r2SCAN+rVV10 gives monoclinic K₂NiN₂H₂ (space group C2/m) a mass per unit volume of 2.54 g/cc, an E_hull (compound itself excluded from the hull) of 186 meV/atom and an atomisation energy per atom of 3.14 eV atom⁻¹.